cubic TaC (Fm3̄m), bismuth substitutional on carbon by PBEsol on r2SCAN geometries (remark: not checked against measurements; may not be converged with the cell's size) -> heat of solution of bismuth (references: bulk Bi, diamond-phase carbon) 10.18 eV
trigonal W₂C (P3̄1m), bismuth substitutional on carbon, the lowest of the inequivalent sites, rich limits set by the pure elements or spontaneous vacancies, ignoring other compounds by DFT (r2SCAN) (remark: not checked against measurements) -> defect formation energy of dissolved Bi, W-rich chemical potentials, bulk Bi reference 9.30 eV, defect formation energy of dissolved Bi, C-rich chemical potentials, bulk Bi reference 9.38 eV
cubic AlNi₃ (Pm3̄m), one Br atom captured by the Ni monovacancy, Br next to 8 Ni and 4 Al, including the vacancy's formation, Br taken from HBr with release of H2, removed Ni referred to the pure element by r2SCAN+rVV10 on rescaled r2SCAN geometries (remark: not checked against measurements; run without spin, though r2SCAN would give the crystal moments) -> heat of solution without zero-point correction 3.21 eV, energy of dissolution (r2SCAN ZPVE included) 3.21 eV
single interstitial Co atom in a-Zn₂SiO₄, charge +1, Fermi level at mid-gap, mean over cells' lowest sites by PBEsol on r2SCAN geometries (remark: not checked against measurements; a learned potential made the glass; charge or spin leaves the guest in some cells) -> E_sol (ref. bulk Co) 1.11 eV, formation energy with μ_Co set to the energy of an isolated Co atom -4.71 eV
hexagonal VSi₂ (P6₂22), one C atom captured by the V monovacancy, C next to 4 Si and 1 V, including the vacancy's formation, C taken from diamond, removed V referred to the pure element by r2SCAN+rVV10 on rescaled r2SCAN geometries (remark: not checked against measurements) -> heat of solution without zero-point correction 5.21 eV
orthorhombic ZrSi₂ (Cmcm), nickel substitutional on zirconium, rich limits set by the pure elements or spontaneous vacancies, ignoring other compounds by PBEsol on r2SCAN geometries (remark: not checked against measurements) -> defect formation energy of dissolved Ni, Zr-rich chemical potentials, bulk Ni reference 2.88 eV, defect formation energy of dissolved Ni, Si-rich chemical potentials, bulk Ni reference 0.60 eV
single interstitial Zr atom in a-Ti₃₅Al₁₅N₅₀, relaxed from the largest voids, mean over sites by PBEsol on r2SCAN geometries (remark: not checked against measurements; a learned potential made the glass; an estimate, as the glass settled further at some sites; the glass settled further at some sites) -> E_sol (ref. bulk Zr) -1.72 eV
RhSi (Pnma), Mo on Rh's site, rich limits set by the pure elements or spontaneous vacancies, ignoring other compounds by DFT (r2SCAN) (remark: not checked against measurements) -> defect formation energy of dissolved Mo, Rh-rich chemical potentials, bulk Mo reference 1.99 eV, defect formation energy of dissolved Mo, Si-rich chemical potentials, bulk Mo reference 0.30 eV
TaSi2 (P6222), Pd on Ta's site by optB86b-vdW on r2SCAN geometries (remark: not checked against measurements) -> dissolution energy of Pd with elemental bulk Pd and Ta as reference states 1.84 eV
tetragonal Al₃Ti (I4/mmm), one Br atom captured by the Al monovacancy, the lowest of the inequivalent Al sites, Br next to 4 Ti and 8 Al, including the vacancy's formation, Br taken from Br2 gas, removed Al referred to the pure element by PBEsol on rescaled r2SCAN geometries (remark: not checked against measurements) -> heat of solution without zero-point correction 1.45 eV, energy of dissolution (r2SCAN ZPVE included) 1.47 eV
interstitial Ni in a-C:H (36 at.% H), charge 0, mean over cells' lowest sites by r2SCAN+rVV10 on r2SCAN geometries (remark: not checked against measurements; the glass is a bond-switching model) -> E_sol (ref. bulk Ni) 0.95 eV, formation energy with μ_Ni set to the energy of an isolated Ni atom -3.90 eV
single interstitial Nb atom in a-NbN, relaxed from the largest voids, mean over sites by DFT (r2SCAN) (remark: not checked against measurements; a learned potential made the glass; an estimate, as the glass settled further at some sites; the glass settled further at some sites) -> E_sol (ref. bulk Nb) -0.18 eV